Computed values

| Crystal | Case | Theory | Remark | Largest free energy barrier at 25 °C measured from the reactants or any preceding minimum [kJ/mol] | log10 of the reaction rate per bond in 1/s from the Eyring equation at 25 °C with 1 M etchant |
|---|---|---|---|---|---|
| H₃PO₄-aided reaction of liquid water with Si(SiH₃)₃-Cl (a cluster model of silicon after a halogen etch) that breaks the Si-Cl bond | 3 additional explicit water molecules, 1 M etchant, associative mechanism | LC-ωPBE-D3(BJ)/SMD//B3LYP-D4 | this method missed its lab check | 39.8 | 5.8 |